Simulation summary

## Si, Fe$_\text{i}$-Zn$_\text{Si}$ associate, charge 0, spin 2, about Cs symmetry, nucleus: Fe with 1 Zn at 2.41 Å and 9 Si at 2.48 to 2.91 Å, part of the defect and with the most spin
r2SCAN on HSE06 geometries results
Voronoi atomic spin population ρ: 2.855 electrons

## HfO$_{2}$ (Pca2$_{1}$), point defect V$_\text{O}$, charge -1, spin 1/2, on the O site with 4 Hf at a mean 2.18 Å, about C1 symmetry, nucleus: Hf with 6 O at 2.08 to 2.40 Å, with the most spin
HSE06 results
remark: the electron may be partly the host's own
Voronoi atomic spin population ρ: 0.228 electrons
site-projected net spin of s character (PAW sphere): 0.001 electrons
p-orbital spin population in the atom's PAW sphere: 0.002 electrons
d-projected spin magnetization within the atom's PAW sphere: 0.169 electrons

## β-Si$_{3}$N$_{4}$, V$_\text{N}$-C$_\text{Si}$ associate, charge -2, spin 1/2, on the N site with 3 Si at a mean 1.74 Å, about C1 symmetry, nucleus: Si with 4 N at 1.72 to 1.73 Å, 2.59 Å from the atom with the most spin
DD-PBE0 on HSE06 geometries results
Voronoi atomic spin population ρ: 0.020 electrons

## quartz (SiO$_{2}$) (P3$_{2}$21), point defect Re$_\text{Si}$, charge -1, spin 2, about C2 symmetry, nucleus: Si with 4 O at 1.57 to 1.63 Å, 3.31 Å from the atom with the most spin, mean of 2 alike
DD-PBE0 on HSE06 geometries results
remark: the ground state is unsure
Voronoi atomic spin population ρ: 0.012 electrons

## 4H-SiC, F$_\text{i}$-O$_\text{C}$ associate, 4H polytype, charge 0, spin 1/2, on the quasi-cubic site of C, about Cs symmetry, nucleus: F with 2 Si at 1.67 to 1.98 Å, part of the defect, 1.98 Å from the atom with the most spin
HSE06 results
Voronoi atomic spin population ρ: 0.021 electrons
site-projected net spin of s character (PAW sphere): 0.005 electrons
p-orbital spin population in the atom's PAW sphere: 0.002 electrons